Calculated properties

Bi2O3 (bismuth trioxide) (P21/m) by r²SCAN+D4 => calculated least direct gap 1.35 eV [experimental value: Bi2O3 (β, tetragonal, P-421c): band gap 2.58 eV]
Al1 Ge1 Nd1 O6 Sr1(10-1) surface (C2/c) by DFT-r2SCAN (remark: 4f levels left out) => ionization potential 6.5 eV
C1 Ga7 N7 Si1 (R3m) by DFT-r2SCAN => density 5.77 g/cm³, energy above competing phases 97 meV/atom, cohesive energy 4.66 eV/atom
Al3 Ho1 (R-3m) by DFT-r2SCAN => formation energy -0.5 eV/atom